monoclinic LiTlHPO₃ (space group C2, no. 5); DFT-HSE06; calculated minimum direct energy gap 5.28 eV; calculated Eg (with SOC) 4.79 eV; calculated direct band gap with SOC 4.89 eV
trigonal BaSnP₂Se₈ (space group P3̄, no. 147); DFT-HSE06; calculated minimum direct energy gap 0.84 eV; calculated Eg (with SOC) 0.64 eV; calculated direct band gap with SOC 0.73 eV
In2SnTe (space group I-42d); DFT-HSE06; calculated minimum direct energy gap 0.34 eV; calculated Eg (with SOC) 0.14 eV; calculated direct band gap with SOC 0.14 eV
orthorhombic CsCdAuSe₂ (space group Cmme, no. 67); r²SCAN+rVV10; calculated minimum direct energy gap 2.52 eV; calculated Eg (with SOC) 2.20 eV